{"compound": "monoclinic indium aluminum arsenide InAl2As3", "space_group": "Cc, monoclinic", "method": "HSE06 hybrid DFT", "ΔEf [eV atom⁻¹]": -0.53}
{"compound": "orthorhombic chromium manganese carbide CrMn2C", "space_group": "Cmcm, orthorhombic", "system": "neutral interstitial O (O_i), 24-atom cell", "method": "DFT (PBEsol)", "density of states within about 0.4 eV of the Fermi energy [states/eV per atom]": 0.907}
{"compound": "ThCr2Si2-type Co2LaP2", "space_group": "I4/mmm, tetragonal", "system": "(101) surface plane, 3.5 Å film", "method": "DFT (PBEsol)", "magnetic moment [μB per atom]": 0.12}
{"compound": "orthorhombic GaIn2As2Sb", "space_group": "Pmm2, orthorhombic", "system": "Al atom occupying a Ga lattice site (Al_Ga) (next to 4 As), 1 in 4", "method": "r2SCAN+SOC", "calculated HOMO-LUMO gap [eV]": 0.000}
{"compound": "orthorhombic intermetallic TiNbNi", "space_group": "Ima2, orthorhombic", "system": "(010) surface plane, 6.1 Å film", "method": "optB88-vdW", "density of states within about 0.2 eV of the Fermi energy [states/eV per atom]": 1.214}
{"compound": "intermetallic RuIr2Co2", "system": "film with its surfaces parallel to the (0001) planes, about 10 Å thick (on the ordered crystal's own axes), with Rh for the outermost Ir", "method": "HSE06 hybrid DFT", "remark": "doubtful", "work function φ [eV]": 5.15}
{"compound": "tetragonal magnesium palladium phosphide Mg2Pd5P2", "space_group": "P4/mmm, tetragonal", "system": "Li atom occupying a Pd lattice site (Li_Pd) (14-fold site), 1 in 20", "method": "HISS", "density of states within about 0.4 eV of the Fermi energy [states/eV per atom]": 0.219}
{"compound": "La2Pt6Zn", "system": "(0001) film, about 12 Å thick (on the ordered crystal's own axes), with Ni for the outermost Pt", "method": "vdW-DF-cx", "density of states within about 0.2 eV of the Fermi energy [states/eV per atom]": 0.389}
{"compound": "Ti4Nb4Mo4Co3Cu", "space_group": "P-43m", "method": "MACE-MPA-0 (machine-learned potential)", "vt (polycrystal) [km/s]": 2.870, "Debye temperature from elastic constants [K]": 387.5}
{"compound": "monoclinic cesium thallium bromide Cs2Tl3Br5", "space_group": "C2/m, monoclinic", "method": "HSE06 hybrid DFT", "average distance from Br to its 2 nearest neighbors [angstrom]": 3.292}
{"compound": "full-Heusler InCo2Cr", "system": "Sn atom occupying an In lattice site (Sn_In), 1 in 8", "method": "DFT (PBEsol)", "density of states within about 0.4 eV of the Fermi energy [states/eV per atom]": 1.102, "spin polarization near the Fermi level [%]": 67.57, "total spin magnetic moment of the cell [Bohr magnetons]": 25.81, "largest single-site spin moment (m_max) [Bohr magnetons]": 1.834}
{"compound": "rhombohedral bismuth gallium oxide BiGaO3", "space_group": "R-3, rhombohedral", "method": "r2SCAN meta-GGA", "conduction-band effective mass [m_0]": 0.93}
{"compound": "orthorhombic intermetallic W2Au10Zn3Pd", "space_group": "Amm2, orthorhombic", "method": "TM", "remark": "doubtful: it includes the strain energy of another functional's geometry", "ΔEf [eV atom⁻¹]": 0.15}
{"compound": "trigonal barium scandium iridium oxide BaScIrO6", "space_group": "P312, trigonal", "system": "neutral vacant O site (Va_O), 27-atom cell, from the pure elements", "method": "r2SCAN meta-GGA", "formation enthalpy [eV]": 0.65}
{"compound": "tetragonal CuTiGeSi", "space_group": "P4/nmm, tetragonal", "method": "DFT-LDA", "density of states within about 0.2 eV of the Fermi energy [states/eV per atom]": 0.513}
{"compound": "tetragonal intermetallic ZrRuPdGa", "space_group": "I-4m2, tetragonal", "system": "neutral vacant Zr site (Va_Zr), 32-atom cell", "method": "HSE12", "density of states within about 0.4 eV of the Fermi energy [states/eV per atom]": 0.304}
{"compound": "monoclinic barium palladium tin antimonide BaPd2SnSb", "space_group": "P21/m, monoclinic", "system": "(010) surface plane, 9.3 Å film", "method": "HISS", "remark": "doubtful: it includes the strain energy of another functional's geometry", "surface energy σ [J m⁻²]": 0.80}
{"compound": "orthorhombic zirconium tantalum carbide ZrTa2C", "space_group": "Cmmm, orthorhombic", "system": "(100) surface plane, 9.6 Å film", "method": "r2SCAN meta-GGA", "work function φ [eV]": 4.46}
{"compound": "tetragonal intermetallic Mg2YAu2", "space_group": "I4/mmm, tetragonal", "system": "Ag atom occupying an Au lattice site (Ag_Au), 1 in 10", "method": "optB88-vdW", "remark": "doubtful: the cell isn't fully relaxed", "energy of substitution [eV]": 1.08}
{"compound": "tetragonal intermetallic W2RuAl5", "space_group": "P4/mmm, tetragonal", "system": "Ga atom occupying an Al lattice site (Ga_Al) (next to 8 Al and 4 W), 1 in 20", "method": "r2SCAN meta-GGA", "density of states within about 0.4 eV of the Fermi energy [states/eV per atom]": 0.522}
{"compound": "orthorhombic intermetallic La2NiSn4", "space_group": "Amm2, orthorhombic", "system": "(110) surface plane, 8.0 Å film", "method": "r2SCAN+rVV10", "work function φ [eV]": 3.62}
{"compound": "NbPt8", "space_group": "I4/mmm", "system": "(001) surface, 7.8 Å film", "method": "r2SCAN meta-GGA", "work function φ [eV]": 5.28}
{"compound": "tetragonal intermetallic Sr2Ag2In", "space_group": "P4/mbm, tetragonal", "system": "(101) surface plane, 9.4 Å film", "method": "DFT (PBEsol)", "surface energy σ [J m⁻²]": 0.67}
{"compound": "tetragonal intermetallic Pt8Al", "space_group": "I4/mmm, tetragonal", "system": "(100) surface plane, 4.1 Å film", "method": "SG4", "work function φ [eV]": 5.11}